DFT results

compound & symmetry & case & functional & remark & result \\
\hline
Fe4Co & - & (100) film, about 11 Å thick ({211} on the underlying cubic axes) & revPBE & - & net magnetic moment 2.39 μB/atom \\
AgMg3 & Immm & - & r2SCAN & doubtful: it includes the strain energy of another functional's geometry & formation energy -0.10 eV/atom \\
NaNCO & R3m & (11-20) surface, 3.5 Å film & PBEsol & doubtful: it includes the strain energy of another functional's geometry & surface energy 0.18 J/m2 \\
titanium disulfide & P-3m1 & nanosheet, 2L & LDA & doubtful & density of states within about 0.2 eV of the Fermi level 0.160 states/eV per atom \\